Simulation summary

At the rev-vdW-DF2 level, tetragonal W2B (space group No. 140) shows a mean density of states in a window of roughly ±0.4 eV centred on EF of 0.550 states/eV per atom. At the DFT (PBEsol) level, the neutral point defect V_Ir in cubic SrIr2 (space group No. 227) (24-atom cell) shows a mean density of states in a window of roughly ±0.4 eV centred on EF of 0.915 states/eV per atom. At the r2SCAN meta-GGA level, C substituting for N in V3GeN (space group Cmcm) (1 in 6) shows a mean density of states in a window of roughly ±0.4 eV centred on EF of 0.713 states/eV per atom. At the r2SCAN meta-GGA level, tetragonal PtIr2Au3 (space group No. 99) shows a mean density of states in a window of roughly ±0.4 eV centred on EF of 0.613 states/eV per atom. According to DFT-LDA, the point defect Te_As (5-fold site) in monoclinic WMoP2As2 (space group No. 8) (12.5% Te) has a mean density of states in a window of roughly ±0.4 eV centred on EF of 0.287 states/eV per atom. According to PBE+D3(BJ), monoclinic CuGaI2Br2 (space group No. 12) has a mean density of states in a window of roughly ±0.4 eV centred on EF of 0.368 states/eV per atom. At the DFT (PBE) level, monoclinic Ti5MoIr6 (space group No. 6) shows a mean density of states in a window of roughly ±0.4 eV centred on EF of 0.730 states/eV per atom. At the TPSS level, the point defect H_O (next to 2 Ru) in tetragonal Sr2TiRuO6 (space group No. 123) (1 in 24) shows a mean density of states in a window of roughly ±0.4 eV centred on EF of 0.414 states/eV per atom. According to DFT (PBE), cubic Ti4Co7Ge6 (space group No. 229) (remark: doubtful) has a mean density of states in a window of roughly ±0.4 eV centred on EF of 0.625 states/eV per atom. According to AM05, orthorhombic TiGeSi (space group No. 22) has a mean density of states in a window of roughly ±0.4 eV centred on EF of 0.362 states/eV per atom. At the r2SCAN+D3(BJ)-ATM level, S substituting for N (site 2 of 3) in Hf2Ti4C3N3 (space group C2) (1 in 9) shows a mean density of states in a window of roughly ±0.4 eV centred on EF of 0.303 states/eV per atom. At the PBE+D3(BJ) level, the neutral point defect V_S (next to 1 Ge and 2 Si) in monoclinic SnSiGe2S4Se4 (space group No. 6) (24-atom cell) (remark: doubtful) shows a mean density of states in a window of roughly ±0.4 eV centred on EF of 0.149 states/eV per atom. According to r2SCAN meta-GGA, the neutral point defect V_C in anti-CdI2-type CTa2 (27-atom cell) has a mean density of states in a window of roughly ±0.4 eV centred on EF of 0.420 states/eV per atom. At the r2SCAN meta-GGA level, the neutral point defect V_Ta in half-Heusler TaCoSb (24-atom cell) (remark: doubtful) shows a mean density of states in a window of roughly ±0.4 eV centred on EF of 0.518 states/eV per atom. According to DFT-LDA, a neutral N vacancy in HfZrN2 (space group P-6m2) (36-atom cell) has a mean density of states in a window of roughly ±0.4 eV centred on EF of 0.275 states/eV per atom. At the r2SCAN meta-GGA level, a neutral Al vacancy (site 3 of 3) in In3Al3N4As2 (space group P3m1) (36-atom cell) shows a mean density of states in a window of roughly ±0.4 eV centred on EF of 0.104 states/eV per atom.